DFT results

Formula, Space group, Case, Functional, Result, observed
monoclinic Ag3InF6, P21/c, -, DFT-r2SCAN, density 6.20 g/cm^3; E_hull (compound itself excluded from the hull) 13 meV/atom; E_coh per atom 3.45 eV atom⁻¹, -
rhombohedral As, R-3m, spin-unpolarized, DFT-r2SCAN, density 4.36 g/cm^3; E_coh per atom 2.86 eV atom⁻¹, "As (gray arsenic (α), R-3m): density = 5.73 g/cm³"
InMo6Se8 Chevrel phase, -, -, DFT-r2SCAN, density 6.74 g/cm^3; E_hull (compound itself excluded from the hull) 32 meV/atom; E_coh per atom 4.34 eV atom⁻¹; DOS at E_F 0.63 per eV per atom, -
Hf4NiSi, P4/mcc, -, DFT-r2SCAN, density 12.16 g/cm^3; E_hull (compound itself excluded from the hull) 40 meV/atom; E_coh per atom 6.32 eV atom⁻¹; DOS at E_F 0.73 per eV per atom, -
Sc3CoIn2, P4/mmm, -, DFT-r2SCAN, density 5.81 g/cm^3; E_hull (compound itself excluded from the hull) 1 meV/atom; E_coh per atom 4.10 eV atom⁻¹; DOS at E_F 0.46 per eV per atom, -
orthorhombic MgCuP, Pnma, -, r2SCAN+rVV10, density 4.52 g/cm^3; E_coh per atom 3.68 eV atom⁻¹, -
AgBSe2, I-42d, -, DFT-r2SCAN, density 6.01 g/cm^3; E_hull (compound itself excluded from the hull) 54 meV/atom; E_coh per atom 3.66 eV atom⁻¹, -
monoclinic Li2SnSe3, Cc, -, r2SCAN+rVV10, density 4.05 g/cm^3; E_hull (compound itself excluded from the hull) -7 meV/atom; E_coh per atom 3.42 eV atom⁻¹, "Li2SnSe3 (monoclinic): density = 4.078 g/cm³ (single crystal, calculated from X-ray cell)"
tetragonal CsCaFe4P4, P4/mmm, -, DFT-r2SCAN, density 4.70 g/cm^3; E_hull (compound itself excluded from the hull) 17 meV/atom; E_coh per atom 4.11 eV atom⁻¹; DOS at E_F 0.42 per eV per atom, -
Cd3TeSe2, Fdd2, -, r2SCAN+rVV10, density 5.68 g/cm^3; E_hull (compound itself excluded from the hull) 8 meV/atom; E_coh per atom 2.62 eV atom⁻¹, -
elpasolite Cs2NaYF6, Fm-3m, -, DFT-r2SCAN, density 4.44 g/cm^3; E_hull (compound itself excluded from the hull) -24 meV/atom; E_coh per atom 4.79 eV atom⁻¹, -
trigonal Y2CI2, P-3m1, -, r2SCAN+rVV10, density 5.46 g/cm^3; E_hull (compound itself excluded from the hull) -7 meV/atom; E_coh per atom 5.07 eV atom⁻¹, -
rhombohedral Sc3AsTe2, R-3m, -, DFT-PBEsol, density 5.64 g/cm^3; E_hull (compound itself excluded from the hull) 3 meV/atom; DOS at E_F 0.74 per eV per atom, -
orthorhombic RbNa2Bi, Pmmn, -, r2SCAN+rVV10, density 3.80 g/cm^3; E_hull (compound itself excluded from the hull) 15 meV/atom; E_coh per atom 1.90 eV atom⁻¹, -
monoclinic La4SnO8, C2/m, -, r2SCAN+U+rVV10, density 6.05 g/cm^3; E_hull (compound itself excluded from the hull) 112 meV/atom, -
monoclinic MnGa2F6, C2/c, -, DFT-r2SCAN, density 3.83 g/cm^3; E_hull (compound itself excluded from the hull) 30 meV/atom; E_coh per atom 4.23 eV atom⁻¹, -
trigonal CaNi2F6, P-31m, -, DFT-r2SCAN, density 3.96 g/cm^3; E_hull (compound itself excluded from the hull) 17 meV/atom; E_coh per atom 4.75 eV atom⁻¹, -
LiInGe2O6 pyroxene, -, -, DFT-r2SCAN, density 4.99 g/cm^3; E_hull (compound itself excluded from the hull) 5 meV/atom; E_coh per atom 4.80 eV atom⁻¹, -
cubic Hf7N8, Fm-3m, -, DFT-r2SCAN, density 12.40 g/cm^3; E_hull (compound itself excluded from the hull) 19 meV/atom; E_coh per atom 7.41 eV atom⁻¹; DOS at E_F 0.22 per eV per atom, -
α-GaPO4, P3121, -, r2SCAN+rVV10, density 3.66 g/cm^3; E_hull (compound itself excluded from the hull) -48 meV/atom; E_coh per atom 5.34 eV atom⁻¹, density = 3570 kg/m³
tetragonal Pd5InSe2, I4/mmm, -, DFT-r2SCAN, density 8.81 g/cm^3; E_hull (compound itself excluded from the hull) 19 meV/atom; DOS at E_F 0.45 per eV per atom, -
gamma-MgH2, Pbcn, -, r2SCAN+rVV10, density 1.48 g/cm^3; E_hull (compound itself excluded from the hull) -273 meV/atom; E_coh per atom 2.44 eV atom⁻¹, "MgH2 (P42/mnm): density = 1.45 g/cm³, cohesive energy = 2.27 eV per atom"
tau-Hf2Ni21B6, -, -, DFT-PBEsol, density 9.62 g/cm^3; DOS at E_F 0.71 per eV per atom, -
monoclinic Gd4CCl5, C2/m, -, DFT-r2SCAN, density 5.59 g/cm^3; E_hull (compound itself excluded from the hull) 6 meV/atom; E_coh per atom 4.97 eV atom⁻¹; DOS at E_F 0.26 per eV per atom, -